Calculated properties

formula  symmetry  system  method  remark  result
Li4Mn3O8  C2/m  temperature: 300  Boltzmann equation in r2SCAN+U  without scattering by spins  average lattice thermal conductivity at 300 K (r2SCAN+U) 5.69 W/(m·K); lattice thermal conductivity along the least conductive direction at 300 K (BTE, r2SCAN+U) 2.80 W/(m·K); ratio of κ_ph along the most conductive direction to that along the least conductive (300 K, Boltzmann equation, r²SCAN+U) 2.56
NiAsO3  P-31m  temperature: 300  r²SCAN  without scattering by spins  largest eigenvalue of κ_lat (r2SCAN, phonon BTE, T = 300 K) 21.34 W/(m·K); isotope-pure κ_ph at T = 300 K, averaged over directions (BTE, r2SCAN) 18.75 W/(m·K); r2SCAN phonon thermal conductivity in the a direction at 300 K from Boltzmann transport theory 21.34 W/(m·K); r2SCAN lattice thermal conductivity κ_L in the b direction at 300 K from the phonon Boltzmann equation 21.34 W/(m·K); c-axis phonon thermal conductivity κ_ph at T = 300 K (Boltzmann transport equation, r²SCAN meta-GGA) 13.09 W/(m·K)